Calculated properties

monoclinic PbCdTe2 (No. 8) by LDA → formation enthalpy -0.32 eV per atom
monoclinic Cd4SSe2Te (No. 6) by LDA (remark: doubtful: it includes the strain energy of another functional's geometry) → formation enthalpy -0.49 eV per atom
WNi2Cu (Fm-3m) by PBE → formation enthalpy 0.12 eV per atom
monoclinic In3Ag5O4 (No. 8) by PBEsol → formation enthalpy -0.23 eV per atom
Ba2HfZrO6 (Fm-3m) by PBE → formation enthalpy -3.34 eV per atom
trigonal Sn4Pb9Si3 (No. 156) by r²SCAN → formation enthalpy 0.28 eV per atom
rhombohedral Mg3ZnGe2O8 (No. 166) by MACE-MPA-0 (machine-learned potential) → formation enthalpy -2.28 eV per atom
trigonal ZrSi7C8 (No. 156) by MACE-MPA-0 (machine-learned potential) → formation enthalpy -0.15 eV per atom
trigonal W3SnS4Te4 (No. 156) by PBE+D3(BJ) → formation enthalpy -0.36 eV per atom
tetragonal AuGaBi2 (No. 123) by TPSS (remark: doubtful: it includes the strain energy of another functional's geometry) → formation enthalpy 0.05 eV per atom
RbSn2P3O12 (R-3) by PBEsol+D3 (remark: doubtful: it includes the strain energy of another functional's geometry) → formation enthalpy -2.08 eV per atom
orthorhombic SnPbHf2O6 (No. 38) by PBEsol → formation enthalpy -2.65 eV per atom